First-principles data

[DFT-r2SCAN] L10 VIr [P4/mmm], arsenic incorporated on the iridium sublattice (As_Ir), 1-in-16 replacement: density of states within about 0.4 eV of the Fermi energy = 0.925 states/eV per atom
[DFT-r2SCAN] (100) ScCuOS surface [P4/nmm], thickness t = 7.2 Å (remark: doubtful: the cells may differ in a second way, such as a distortion that only some of them made, so their differences needn't come from the stated change): theoretical E_g (direct) = 1.920 eV
[DFT-r2SCAN] Li3OsO4 [C2/m], (010) surface, 5.8 Å film (remark: not the ground state): VBM depth below vacuum = 4.86 eV
[DFT-r2SCAN] Cd2OSe [Pnma], (100) surface, 6.0 Å film: VBM depth below vacuum = 5.14 eV
[DFT-r2SCAN] ordered Hg0.6Zn0.4Te [I-4m2] (remark: doubtful: the gap is so narrow that the bands may be inverted): harmonic mean of the directional hole effective masses = 0.060 mₑ
[DFT-HSE06] Cd2HgSSe2 [P3m1]: cell volume per atom = 28.0 Å^3/atom
[DFT-HSE06] CrPtPd6 [P4/mmm], neutral Pd vacancy (site 2 of 2), 32-atom cell (remark: doubtful): total spin magnetic moment of the cell = 7.996 μ_B
[PBEsol+DMFT] TiRuFeGe [F-43m], neutral vacant titanium site (Va_Ti), 32-atom simulation cell: maximum long-time d-shell magnetic moment in the paramagnetic phase = 0.872 μ_B, highest instantaneous on-site magnetic moment of the d electrons = 1.888 μ_B
[DFT-r2SCAN] LaZrSi [P4/nmm]: cell volume per atom = 25.1 Å^3/atom
[PET-OMat-S (machine-learned potential)] Pd4NiIn5 [P4/mmm] (remark: without LO-TO splitting): ω_max(Γ) = 159 1/cm
[MACE-MPA-0 (machine-learned potential)] ZrIrCoZn [F-43m]: bulk modulus = 184 GPa
[rev-vdW-DF2] Hf5Si4 [P63/mcm], As substituting for Si (8-fold site), 12.5% As: density of states within about 0.4 eV of the Fermi energy = 0.392 states/eV per atom
[DFT-r2SCAN] orthorhombic CaHfO3, nitrogen incorporated on the oxygen sublattice (N_O) (next to 2 Ca and 2 Hf), 1-in-24 replacement: total spin magnetic moment of the cell = 1 μ_B, highest spin moment of any atom = 0.703 μ_B
[DFT-HSE06] V3RuTe6 [R-3] (remark: not the ground state; doubtful: the cell and its end members may not have kept one structure): enthalpy of mixing ΔH_mix from the R-3 end members Ru2Te3 and V2Te3 = 20.04 meV atom⁻¹
[HISS] SrMg5Zn2 [Immm], Cu substituting for Mg (10-fold site), 1 in 15: density of states within about 0.4 eV of the Fermi energy = 0.406 states/eV per atom
[HSE06+D3] SnPt3S2Se6 [Pm], 2D form, thickness 1 layer: mean nearest-neighbor separation = 2.463 angstrom, height difference Δz between the highest and lowest atoms = 3.106 angstrom, a = 3.667 angstrom, cell length b = 12.64 angstrom
[WC] LaAuAsH [P3m1]: theoretical E_g (direct) = 0.363 eV
[GAM] Ca2AlO4 [I4/mmm], Zn substituting for Al, 1 in 5 (remark: doubtful: it includes the strain energy of another functional's geometry): substitution energy = 5.53 eV
[rVV10] V3Cr5 [Im-3m], neutral antisite vanadium on the chromium sublattice (next to 8 Cr), Cr-rich limit, 32-atom supercell (remark: doubtful: it includes the strain energy of another functional's geometry): formation energy = 0.15 eV
[PBE0] Bi2FeAlO6 [R-3], cadmium incorporated on the iron sublattice (Cd_Fe), 1-in-4 replacement (remark: not the ground state): theoretical largest E_g near the Fermi energy = 2.878 eV, theoretical HOMO-LUMO energy gap ΔE_HL = 0.000 eV, total spin magnetic moment of the cell = 14 μ_B, highest spin moment of any atom = 4.106 μ_B
[DFT-HSE06] MnSn4 [Fmmm], neutral oxygen at an interstitial site (O_i), 30-atom simulation cell (remark: doubtful: the result may have an error that comes from the set-up or the analysis): highest spin moment of any atom = 3.854 μ_B
[MS-PBEl] Nb2Ru [P-3m1], (11-20) surface, 9.0 Å film: WF = 4.32 eV
[DFT-r2SCAN] Co5Ge3 [P63/mcm], (10-11) surface, 3.7 Å film: magnetization M = 1.01 μB per atom
[optB88-vdW] Cr5MnSi2 [P-4m2]: density of states within about 0.4 eV of the Fermi energy = 0.792 states/eV per atom
[DFT-r2SCAN] MgTiIrRh [F-43m], neutral antisite magnesium on the iridium sublattice (Mg_Ir), 32-atom supercell, referenced to the pure elements: formation energy = 2.50 eV
[DFT-PBEsol] Hf2CSb [P6_3/mmc]: wavenumber of the lowest-lying optical phonon at the Brillouin zone centre (negative if imaginary) = 59.12 1/cm
[DFT-PBEsol] (110) Mg2NiAg surface [Fm-3m], thickness t = 6.7 Å: density of states within about 0.2 eV of the Fermi energy = 0.503 states/eV per atom
[DFT-r2SCAN] (11-20) KCrS2 surface [P-3m1], thickness t = 5.4 Å: electron affinity χ = 3.05 eV
[optPBE-vdW] NiC4N2H8O4 [C2/m], sheet, 1 layer: effective mass of electrons = 1.33 mₑ
[r2SCAN+rVV10] delta′-NbN [P6_3/mmc], arsenic incorporated on the niobium sublattice (As_Nb), 1-in-24 replacement: density of states within about 0.4 eV of the Fermi energy = 0.199 states/eV per atom
[r2SCAN+SOC] La8PtPd5 [I-4], neutral vacant palladium site (Va_Pd) (site 1 of 2), 28-atom simulation cell: density of states within about 0.4 eV of the Fermi energy = 0.954 states/eV per atom
[DFT-r2SCAN] (010) In2Ga2N3As surface [Cm], thickness t = 5.1 Å: VBM depth below vacuum = 5.22 eV